{"compound": "zinc-blende GaBi", "system": "In substitutional on Ga, 1 out of 16", "method": "GGA-PBE", "mean density of states in a window of roughly ±0.4 eV centred on EF [states/eV per atom]": 0.098}